Y$_{4}$SnPTe$_{2}$ (Cmmm), P2/m configuration, 62% heteroatomic pairs
functional: HSE
remark: doubtful: it includes the strain energy of another functional's geometry
configurational energy relative to the ordered P2/m structure containing 46% unlike pairs: 58.02 meV per atom